Within r²SCAN, the (100) surface of cubic PbHfO3 (Pm-3m) is found to have a semilocal ionisation energy of 5.52 eV and a semilocal electron affinity of 2.60 eV.

Within r²SCAN+rVV10, the (11-20) surface of rhombohedral AlSbTeZn (R3m) (against: water) is found to have a semilocal ionisation energy of 5.02 eV and a semilocal electron affinity of 3.42 eV.

Within r²SCAN+rVV10, the (01-12) surface of ilmenite-type cadmium metagermanate (against: water) is found to have a semilocal ionisation energy of 7.04 eV and a semilocal electron affinity of 4.69 eV.

Within r²SCAN+rVV10, the (1-11) surface of triclinic Cu2S3SeSiZn (P1) (remark: from the mean of two faces 0.8 eV apart; a learned potential puts a cut that couldn't be used 0.15 J/m² lower) is found to have a semilocal ionisation energy of 6.16 eV and a semilocal electron affinity of 4.34 eV.

Within r²SCAN+rVV10, the (100) surface of tetragonal magnesium mercury cadmium telluride (MgHg2Cd2Te5) (I-4m2) is found to have a semilocal ionisation energy of 5.34 eV and a semilocal electron affinity of 4.68 eV.

Within r²SCAN, the (110) surface of cubic Mg4Se3Te (P-43m) (atoms: as cut) is found to have a semilocal ionisation energy of 5.34 eV and a semilocal electron affinity of 2.62 eV.

The (001) surface of monoclinic potassium aluminum telluride (KAlTe2) (C2/c) (against: water) was studied in r²SCAN+rVV10, where its semilocal ionisation energy equals 4.99 eV and its semilocal electron affinity equals 2.50 eV.

Within r²SCAN+rVV10, the (010) surface of orthorhombic cadmium diphosphide (CdP2) (Pna21) (remark: from the mean of two unlike faces) is found to have a semilocal ionisation energy of 5.45 eV and a semilocal electron affinity of 3.86 eV.